Computed values

GeSi3 (P-4m2), Pt on Ge's site, an ordered alloy; DD-RSH-CAM; distance from the Pt atom to its nearest neighbour, Si (charge +1): 2.34 Å; displacement of the Pt atom from the lattice site (charge +1): 0.04 Å; distance from the Pt atom to its nearest neighbour, Si (charge 0): 2.33 Å; displacement of the Pt atom from the lattice site (charge 0): 0.03 Å; distance from the Pt atom to its nearest neighbour, Si (charge -1): 2.32 Å; displacement of the Pt atom from the lattice site (charge -1): 0.03 Å
zinc-blende Ge0.5Si0.5 (No. 216), Pt atom occupying a Ge lattice site (Pt_{Ge}); HSE06 hybrid DFT; distance from the Pt atom to its nearest neighbour, Si (charge -2): 2.28 Å; displacement of the Pt atom from the lattice site (charge -2): 0.12 Å
3C-SiC (No. 216), Pt atom occupying a C lattice site (Pt_{C}); HSE06 hybrid DFT; distance from the Pt atom to its nearest neighbour, Si (charge +2): 2.23 Å; displacement of the Pt atom from the lattice site (charge +2): 0.00 Å; distance from the Pt atom to its nearest neighbour, Si (charge +1): 2.24 Å; displacement of the Pt atom from the lattice site (charge +1): 0.26 Å; distance from the Pt atom to its nearest neighbour, Si (charge 0): 2.25 Å; displacement of the Pt atom from the lattice site (charge 0): 0.43 Å